Calculated properties

Q: What does DFT (r2SCAN) give for orthorhombic IrHfGe [Pnma]?
A: The atomic volume is 16.4 Å^3/atom.

Task: estimate the hybrid DFT (HSE06) result for rhombohedral EuCaTe₂ [R3̄m].
Answer: calculated Eg 1.31 eV

Task: estimate the DFT (r2SCAN) result for tetragonal NiFe₂ScC [P4/mmm].
Answer: resistivity–mean free path product along the worst axis 36.0 ×10⁻¹⁶ Ω m²

Task: estimate the r²SCAN+rVV10 result for monoclinic Bi₃RhSr₃ [C2/m].
Answer: mean net atomic charge of Sr from Bader analysis 1.35 e, mean net atomic charge of Rh from Bader analysis -0.94 e and mean net atomic charge of Bi from Bader analysis -1.04 e

Task: estimate the r²SCAN+U+rVV10 result for Na2CuMnI6 [R3].
Answer: magnitude of the Mn quadrupole coupling constant 3.56 MHz and position of the highest-frequency peak in the manganese NQR spectrum 1.07 MHz

Q: What does DFT (r2SCAN) give for monoclinic Ni₂Sr₃As₄ [C2/m]?
A: The unscreened Drude plasma energy is 2.00 eV, the minimum Drude plasma frequency over polarization directions is 1.21 eV, the lowest volume plasmon energy Ep is 13.91 eV, the solar absorptance at zero transmittance is 57 %, the light transmittance τv of a 10 nm layer is 34 % and the width of the hyperbolic frequency range is 0.00 eV.

Q: What does r²SCAN+rVV10 give for monoclinic CrKP₂Se₃S₄ [C2]?
A: The shortest P–S distance is 2.01 Å, the shortest P–Se distance is 2.19 Å, the shortest Cr–S distance is 2.43 Å and the shortest K–S distance is 3.36 Å.

Task: estimate the DFT (r2SCAN) result for orthorhombic MnNaSeS [Pmmn].
Answer: avg. spin mag. moment per Mn (own + induced) 3.89 Bohr magnetons

Task: estimate the DFT (r2SCAN) result for CrNi6Cu [P4/mmm].
Answer: atomic volume 10.8 Å^3/atom

Q: What does hybrid DFT (HSE06) give for triclinic CrCeSrBaO₆ [P1]?
A: The magnitude of the largest Cr magnetic moment within atomic spheres is 1.68 Bohr magnetons.

Task: estimate the DFT (r2SCAN) result for trigonal Al₂Au₂AgMg [P3̄m1].
Answer: bulk elastic modulus 105 GPa

Task: estimate the DFT (r2SCAN) result for Y3AlVS7 [P63].
Answer: shear modulus 40.3 GPa, modulus of elasticity in tension 100 GPa, Poisson's ratio (μ) 0.24, mass per unit volume 3.82 g cm⁻³, modulus of hydrostatic compression 65.5 GPa and universal anisotropic index 0.08

Q: What does DFT (r2SCAN) give for orthorhombic Zn₃PdSr₂ [Fmmm]?
A: The average Bader volume per Sr atom is 20.3 Å³, the average Bader volume per Pd atom is 30.7 Å³ and the average Bader volume per Zn atom is 25.2 Å³.

Q: What does DFT (r2SCAN) give for Sc3Au4Al7 [C2/m]?
A: The real part of the relative permittivity at 633 nm is -3.0 and the imaginary dielectric function ε2(633 nm) is 21.

Task: estimate the hybrid DFT (HSE06) result for Li2SrSbH [Cmcm].
Answer: calculated direct gap Eg^dir 1.75 eV, calculated band gap in the presence of spin-orbit coupling 1.47 eV and calculated direct band gap with SOC 1.63 eV

Task: estimate the DFT (r2SCAN) result for orthorhombic Au₄AgSb [Cmmm].
Answer: 450 nm reflectance 64 %, 550 nm reflectance 70 %, 633 nm reflectance 68 % and 650 nm reflectance 68 %